Simulation summary

crystal  space group  functional  volume [Å³/atom]
CsICl  I4/mmm  r2SCAN+rVV10  53.8
Sr5CaPb3  No. 44  DFT-r2SCAN  42.4